Calculated properties

## Fe5B2 (space group Cmmm), (100) surface, 7.2 Å film
SOGGA results
remark: doubtful: it includes the strain energy of another functional's geometry
surface formation energy: 3.4 J/m^2

## (110) Al₃Pt₂Rh surface (space group P4/mmm, No. 123), 4.1 Å thick film
HSE06 results
remark: doubtful: it includes the strain energy of another functional's geometry
surface formation energy: 1.7 J/m^2

## (110) MoNi₂Ti₃ surface (space group P4/mmm, No. 123), 8.7 Å thick film
PBEsol results
surface formation energy: 2.2 J/m^2

## (110) AlBi₂In surface (space group I4̄2d, No. 122), 7.0 Å thick film
vdW-DF3-opt1 results
remark: doubtful: it includes the strain energy of another functional's geometry
surface formation energy: 0.5 J/m^2

## (311) L12 InNi₃ surface, 6.7 Å thick film
r²SCAN results
remark: doubtful
surface formation energy: 1.8 J/m^2

## (001) CuRu₆Ta₅ surface (space group Immm, No. 71), 6.6 Å thick film
r²SCAN results
surface formation energy: 2.7 J/m^2

## (110) IrRuSc₂ surface (space group Fm3̄m, No. 225), 9.0 Å thick film
LDA results
remark: doubtful: it includes the strain energy of another functional's geometry
surface formation energy: 2.4 J/m^2

## (010) Hf₂NiP surface (space group P2₁/m, No. 11), 7.1 Å thick film
LDA results
remark: doubtful: it includes the strain energy of another functional's geometry
surface formation energy: 2.7 J/m^2

## Zr2Rh2Au (space group P4/mbm), (100) surface, 7.3 Å film
HSE06 results
remark: doubtful: it includes the strain energy of another functional's geometry
surface formation energy: 1.9 J/m^2

## (100) Mn₂PuSi₂ surface (space group I4/mmm, No. 139), 7.6 Å thick film
PBEsol results
surface formation energy: 2.3 J/m^2

## (100) CeNi₂P₂ surface (space group I4/mmm, No. 139), 5.8 Å thick film
PBEsol+SOC results
surface formation energy: 1.8 J/m^2

## (101̄0) CuGe₂Pt₃Sc₃ surface (space group P6̄2m, No. 189), 22.7 Å thick film
HSE06 results
remark: doubtful: it includes the strain energy of another functional's geometry
surface formation energy: 1.9 J/m^2

## LaGa2Si2 (space group P-3m1), (11-20) surface, 12.8 Å film
LDA results
remark: doubtful: it includes the strain energy of another functional's geometry
surface formation energy: 1.0 J/m^2

## (001) NaPoSe₂ surface (space group I4₁/amd, No. 141), 11.9 Å thick film
r2SCAN+SOC results
remark: doubtful: it includes the strain energy of another functional's geometry
surface formation energy: 0.3 J/m^2

## (100) silver antimony sulfide surface (space group P4mm, No. 99), 8.2 Å thick film
MACE-MPA-0 (machine-learned potential) results
surface formation energy: 0.2 J/m^2

## (112̄0) AuBa₆Ni surface (space group P3̄1c, No. 163), 7.7 Å thick film
MS1 results
remark: doubtful: it includes the strain energy of another functional's geometry
surface formation energy: 0.4 J/m^2

## (101) In₄PtSc₅ surface (space group P4/mmm, No. 123), 9.6 Å thick film
r²SCAN results
surface formation energy: 1.3 J/m^2

## (100) Hf₈Sn surface (space group I4/mmm, No. 139), 14.2 Å thick film
vdW-DF-C09 results
remark: doubtful: it includes the strain energy of another functional's geometry
surface formation energy: 2.5 J/m^2

## (100) Al₂MgZn₂ surface (space group I4/mmm, No. 139), 7.7 Å thick film
LDA results
remark: doubtful: it includes the strain energy of another functional's geometry
surface formation energy: 1.1 J/m^2

## (100) B₂Ni₅Zr surface (space group Immm, No. 71), 8.4 Å thick film
HSE06 results
remark: doubtful: it includes the strain energy of another functional's geometry
surface formation energy: 2.4 J/m^2

## (110) Ag₂SnTe₃ surface (space group Cmc2₁, No. 36), 6.7 Å thick film
r²SCAN results
surface formation energy: 0.2 J/m^2

## (001) CoCu₂ surface (space group I4/mmm, No. 139), 5.5 Å thick film
r²SCAN results
remark: doubtful: it includes the strain energy of another functional's geometry
surface formation energy: 1.8 J/m^2

## (010) AlO₄W surface (space group Cmmm, No. 65), 6.6 Å thick film
PBEsol results
surface formation energy: 0.8 J/m^2

## Ta3Zn2N (space group P4132), (001) surface, 5.2 Å film
GAM results
remark: doubtful: it includes the strain energy of another functional's geometry
surface formation energy: 2.9 J/m^2